Computed values

| Crystal | Space group | Theory | Mean electron effective mass [electron masses] |
|---|---|---|---|
| Pb2MgMoO6 | C2/m | MS-PBEl | 1.00 |